- D019 SnNi$_{3}$, ε$_{biax}$ = +1.6% in the (0001) plane, all other strains zero: LDA+SOC DOS within ~0.2 eV of E$_{F}$ 0.634 states/eV per atom